r2SCAN run on CaLaRhGe2 (space group C2/m) finished: elastic constant (C46) = 3.0 GPa
r²SCAN+rVV10 run on Y2InBi (space group Cmcm) finished: elastic constant (C11) = 101 GPa, elastic constant (C12) = 28.1 GPa, elastic constant (C13) = 50.8 GPa, elastic constant (C22) = 131 GPa, elastic constant (C23) = 25.4 GPa, elastic constant (C33) = 98.5 GPa
r2SCAN run on NaSb3F10 (space group P63) finished: bulk over shear modulus = 1.88, longitudinal sound speed = 2.99 km/s, transverse sound speed = 1.67 km/s, mean sound speed = 1.86 km/s, Debye temperature = 219 K, minimum lattice thermal conductivity = 0.55 W/(m K)
r²SCAN+rVV10 run on SrAs3 (space group C2/m) finished: states at the Fermi level = 0.059 per eV per atom
r²SCAN+rVV10 run on PbIn2GaBr5 (space group Cmc21) finished: nearest neighbours (Ga–Br) = 2.88 Å, nearest neighbours (In–Br) = 2.93 Å, nearest neighbours (Pb–Br) = 2.95 Å
r²SCAN+U run on Sr2GdMoO6 (space group P21/c) finished: elastic constant (C11) = 225 GPa, elastic constant (C12) = 119 GPa, elastic constant (C13) = 81.9 GPa, elastic constant (C22) = 229 GPa, elastic constant (C23) = 76.6 GPa, elastic constant (C33) = 265 GPa
r²SCAN+rVV10 run on LaS (space group P63/mmc) finished: mean Bader basin volume (La) = 24.3 Å³, mean Bader basin volume (S) = 26.9 Å³
r2SCAN run on CaYPt (space group P-62m) finished: field gradient Vzz (Ca) = 1.48 ×10²¹ V/m², field gradient's asymmetry (Ca) = 0.06, quadrupole coupling size (Ca) = 1.46 MHz, highest NQR line (Ca) = 0.313 MHz, field gradient Vzz (Y) = -3.51 ×10²¹ V/m², field gradient's asymmetry (Y) = 0.20